formula & space group & system & theory & calculated energy band gap [eV] \\
\hline
NbWTi2O8 & Cm & -0.5% biaxial strain in the (001) plane & DFT-PBEsol & 0.00 \\
Al2CuRh & C2/m & - & DFT-PBEsol & 0.00 \\